First-principles data

Q: What does HSE06-D3(BJ) on r2SCAN+rVV10 geometries give for a monolayer of MgBr2 stacked on an identically oriented SnSe2 monolayer in the AbC BcA arrangement (sites labeled bottom to top, uppercase for anions and lowercase for cations, strained to the same lattice parameter) (remark: not checked against measurements)?
A: The electrostatic potential step (vacuum above minus below) is 85.8 mV.